Calculated properties

[WC] BaPtSnGe2 (space group I4mm) (remark: doubtful: it includes the strain energy of another functional's geometry): formation energy = -0.71 eV atom⁻¹
[HISS+SOC] HfTaRh6 (space group P4/mmm, tetragonal): average volume per atom = 14.4 Å^3/atom